DFT results

* cubic GaB<sub>26</sub>As<sub>27</sub> (F-43m): DFT-HSE06 calculated band gap with spin-orbit coupling 1.67 eV
* trigonal Al<sub>18</sub>Au<sub>18</sub>PtS<sub>35</sub> (P3m1): B3LYP calculated band gap with spin-orbit coupling 3.01 eV, density 6.03 g/cm³, energy above competing phases 60 meV/atom
* tetragonal TlNa<sub>7</sub>Cl<sub>8</sub> (P4/mmm): DFT-HSE06 calculated band gap with spin-orbit coupling 2.86 eV
* triclinic RuSnIn<sub>14</sub>La<sub>16</sub>O<sub>48</sub> (P1): r2SCANh calculated band gap with spin-orbit coupling 1.95 eV, density 7.21 g/cm³, energy above competing phases 16 meV/atom
* monoclinic Mo<sub>4</sub>CuNa<sub>7</sub>O<sub>16</sub> (P2/m): DFT-HSE06 calculated band gap with spin-orbit coupling 2.95 eV
* Li6TaSb17O48 (C2): DFT-HSE06 calculated band gap with spin-orbit coupling 2.53 eV, density 6.34 g/cm³, energy above competing phases 38 meV/atom
* triclinic Sn<sub>3</sub>Ti<sub>16</sub>TeO<sub>40</sub> (P1): r2SCANh calculated band gap with spin-orbit coupling 2.30 eV, density 4.85 g/cm³, energy above competing phases 45 meV/atom
* rhombohedral Y<sub>13</sub>BaRb<sub>12</sub>SbS<sub>25</sub> (R3): DFT-HSE06 calculated band gap with spin-orbit coupling 1.80 eV
* Bi15NiTi15SbO56 (C2): DFT-HSE06 calculated band gap with spin-orbit coupling 1.65 eV
* monoclinic ReNb<sub>7</sub>Ta<sub>7</sub>RhO<sub>40</sub> (Cm): r2SCANh calculated band gap with spin-orbit coupling 2.11 eV, density 4.76 g/cm³, energy above competing phases 95 meV/atom
* PtGe15O32 (C2): r2SCANh calculated band gap with spin-orbit coupling 3.31 eV, density 6.81 g/cm³, energy above competing phases 40 meV/atom
* YBiSc2(BO3)4 (P-1): DFT-HSE06 calculated band gap with spin-orbit coupling 4.36 eV
* triclinic IrGa<sub>24</sub>In<sub>7</sub>O<sub>48</sub> (P1): DFT-HSE06 calculated band gap with spin-orbit coupling 1.63 eV, density 6.30 g/cm³, energy above competing phases 15 meV/atom
* triclinic TiSi<sub>15</sub>Se<sub>16</sub>S<sub>16</sub> (P1): DFT-HSE06 calculated band gap with spin-orbit coupling 2.74 eV
* triclinic Ag<sub>32</sub>AsO<sub>16</sub>N<sub>15</sub>S<sub>8</sub> (P1): r2SCANh calculated band gap with spin-orbit coupling 1.74 eV, density 6.33 g/cm³, energy above competing phases 404 meV/atom
* monoclinic Be<sub>8</sub>CuAg<sub>15</sub>Ge<sub>8</sub>O<sub>32</sub> (C2): DFT-HSE06 calculated band gap with spin-orbit coupling 1.60 eV, density 6.27 g/cm³, energy above competing phases 43 meV/atom
* tetragonal RhAl<sub>8</sub>Ag<sub>15</sub>B<sub>8</sub>Se<sub>32</sub> (P-4): r2SCANh calculated band gap with spin-orbit coupling 1.53 eV, density 5.47 g/cm³, energy above competing phases 71 meV/atom
* triclinic Ge<sub>6</sub>Si<sub>6</sub>PoS<sub>23</sub> (P1): r2SCANh calculated band gap with spin-orbit coupling 2.32 eV, density 3.00 g/cm³, energy above competing phases 35 meV/atom
* monoclinic Ta<sub>16</sub>Ca<sub>7</sub>TeO<sub>48</sub> (Cm): r2SCANh calculated band gap with spin-orbit coupling 1.66 eV, density 7.25 g/cm³, energy above competing phases 96 meV/atom
* monoclinic Be<sub>3</sub>Hg<sub>2</sub>Cu<sub>2</sub>SiTe<sub>8</sub> (C2): DFT-HSE06 calculated band gap with spin-orbit coupling 0.41 eV
* monoclinic In<sub>18</sub>TlSb<sub>5</sub>S<sub>36</sub> (Pm): HSEsol calculated band gap with spin-orbit coupling 1.92 eV, density 4.86 g/cm³, energy above competing phases 48 meV/atom
* rhombohedral PoTe<sub>15</sub>O<sub>48</sub> (R-3): r2SCANh calculated band gap with spin-orbit coupling 2.58 eV, density 6.52 g/cm³, energy above competing phases 27 meV/atom
* orthorhombic Ti<sub>32</sub>PtBa<sub>7</sub>O<sub>72</sub> (Amm2): DFT-HSE06 calculated band gap with spin-orbit coupling 3.07 eV
* Cs12Ag5BiCuV5Te24 (P1): DFT-HSE06 calculated band gap with spin-orbit coupling 1.27 eV